Calculated properties

crystal & symmetry & system & theory & γ$_{surf}$ [J/m^2] \\
\hline
Ta11MoSi24 & C2 & (130) surface & r2SCAN & 2.3 \\
niobium silicide (Nb$_{5}$Si$_{3}$) & I4/mcm, #140 & (101)-oriented surface & r2SCAN & 2.3 \\
nickel boride (Ni$_{2}$B) & I4/mcm, #140 & (211)-oriented surface, spin polarization neglected & r2SCAN & 2.4 \\
Ba$_{3}$In$_{2}$O$_{5}$ClF & No. 107 & (101) face & r2SCAN & 0.8 \\
Al$_{2}$AsSe (101) & P4/mmm, #123 & - & r2SCAN & 0.2 \\
cubic perovskite Br$_{3}$CdCs (110) & Pm$\bar{3}$m, #221 & - & r²SCAN+rVV10 & 0.3 \\
Ta4VGe3 & I4/mcm & (001) surface & r2SCAN & 2.0 \\
cesium barium chloride (Cs$_{4}$BaCl$_{6}$) & R$\bar{3}$c, #167 & (11$\bar{2}$0)-oriented surface & r²SCAN+rVV10 & 0.2 \\
intermetallic Ta$_{4}$Nb$_{4}$Ru (301) & I4/mmm, #139 & - & r2SCAN & 2.5 \\
intermetallic Ti$_{3}$Ni$_{4}$Ga$_{2}$ (10$\bar{1}$7) & R$\bar{3}$m, #166 & spin polarization neglected & r2SCAN & 1.9 \\
vanadium aluminum carbide (V$_{3}$Al$_{2}$C) & P4$_{1}$32, #213 & (111)-oriented surface & r2SCAN & 2.5 \\
intermetallic TiTaRe$_{2}$ (110) & Fm$\bar{3}$m, #225 & - & r2SCAN & 3.3 \\
barium gallium germanide (Ba$_{2}$Ga$_{3}$Ge) & Fmmm, #69 & (110)-oriented surface & r²SCAN+rVV10 & 0.9 \\
RuIrO4 & Cmmm & (111) surface & r2SCAN & 1.8 \\
spinel O$_{4}$SnZn$_{2}$ (110) & Fd$\bar{3}$m, #227 & - & r2SCAN & 1.1 \\
alpha-AgS$_{2}$Sb (31$\bar{2}$) & C2/c, #15 & - & r²SCAN+rVV10 & 0.5 \\